Calculated properties

DD-r2SCAN predicts that a cobalt-on-aluminum substitution (Co(Al)) in alpha-Al₂O₃ (net spin 0 μB at charge 0 and 1 μB at charge -1, in a metastable form at charge -1) (remark: a lower electronic state was found; such values missed their lab check) has an emission width at 0 K (electron capture at charge 0) of 0.85 eV and an emission width at 0 K (hole capture at charge -1) of 0.81 eV.
HSE06 on r2SCAN+rVV10 geometries gives vacancy-compensated antipolar Pbca-ZrO₂ (3.12 cation% La, 3.12 cation% Sc, 1.56% of O sites vacant) (stress-free, one quasi-random Zr30LaScO63 cell) (remark: not checked against measurements) a highest filled level relative to the polar Pca21 phase's (aligned at the anions) of -0.08 eV and a lowest empty level relative to the polar Pca21 phase's (aligned at the anions) of 0.10 eV.
rev-vdW-DF2//r2SCAN+rVV10 predicts that the removal of one surface atom as SiF(g) on 4H-SiC(112̄0) + 7.5 HF/nm² (adsorbed on the bare surface) (1.07 nm² cell) (remark: not checked against measurements; an upper bound) has a removal energy (at the easiest site found, with any ligands taken from the surface) of 8.71 eV.
rev-vdW-DF2 gives bis(cyclopentadienyl)ruthenium adsorbed on a bare Ti(0001) slab (coverage 0.84 per nm², intact) (remark: the same calculation in r2SCAN+rVV10 missed its lab check; the program warned about an electronic state; partly dissociated, with a bond stretched by over 18%) an adsorption energy (negative if bound) of -6.82 eV.